Calculations on orthorhombic CoSiO3 (cobalt metasilicate) [Pbca] with DFT-r2SCAN yield an E_f of -2.2 eV/atom.
With DFT-r2SCAN, we obtain for rhombohedral SmGeO [R-3m] an E_f of -2.4 eV/atom.
Calculations on monoclinic PdGa3(NO2)4(NO3)16 [C2] with r²SCAN+rVV10 yield an E_f of -0.4 eV/atom.
With DFT-r2SCAN, we obtain for ζ-Nb4C3 an E_f of -0.6 eV/atom.